formula  symmetry  system  theory  theoretical direct band gap [eV]  measured
cubic diamond (C)  -  (111) surface, H-terminated 10.3 Å slab  HSE06@PBE  3.437  bulk C (diamond, Fd-3m): smallest direct gap 7.3 eV (Γ25'v to Γ15c)
ordered In0.5Al0.5N  I-42d  (110) surface, 8.2 Å thin film  BLYP  1.104  In0.5Al0.5N (alloy, wurtzite, P63mc): optical gap 2.56 eV (film, sputtered on sapphire, degenerate n-type 10^20-10^21 cm-3, Burstein-Moss shifted)